First-principles data

[DFT-LDA] InLu2Si2 (Immm) (remark: doubtful: it includes the strain energy of another functional's geometry): enthalpy of formation = -0.63 eV atom⁻¹